Calculated properties

Q: What does r²SCAN give for Cu5Au6In (space group P2/m, no. 10)?
A: The theoretical density is 14.57 g/cm3, the energy above the convex hull of competing phases is 27 meV per atom, the atomization energy per atom is 3.60 eV atom⁻¹ and the N(EF) is 0.29 per eV per atom.